## NaNbSb (space group #129)
r2SCAN+rVV10 results
shear modulus G: 23 GPa
modulus of elasticity: 59 GPa

## chalcopyrite cadmium tin phosphide (space group #122), (213)-oriented surface
r²SCAN results
remark: may be polar
surface energy γ: 0.83 J m⁻²

## lanthanum monoxide (space group #164), (01-16)-oriented surface
r2SCAN+rVV10 results
surface energy γ: 0.90 J m⁻²

## OsSbP (space group Pmn21)
HSE06 results
calculated energy gap: 0.90 eV

## Li3Zn14Ni13Si2O32 (space group C2/m)
r2SCAN+U results
largest atomic magnetic moment: 1.68 Bohr magnetons
net magnetization: 0.00 T
min(E_non-FM) − EFM: -5 meV per magnetic atom

## Hf8C3N2 (space group #12), helium in an interstitial position (He_i)
r²SCAN results
change in total cell magnetisation on addition of one helium atom: 0.00 Bohr magnetons

## Cs2CuAlCl6 (space group #2)
HSE06 results
mean atomic volume: 35.4 Å³ per atom

## AlB4C6N2 (space group #38)
r²SCAN results
ΔEf: -0.31 eV per atom

## Cu3Ga3Si5P8S4 (space group P1)
HSE06 results
magnetization M: 0.00 Bohr magnetons per atom

## Th2GeTe (space group #166)
GGA-PBEsol results
calculated energy gap: 0.00 eV

## CuBe2P2N5 (space group Cmc21), (100) surface
r2SCAN+rVV10 results
ionization potential: 4.62 eV

## NiPtSn (space group #194)
r²SCAN results
mean atomic volume: 15.2 Å³ per atom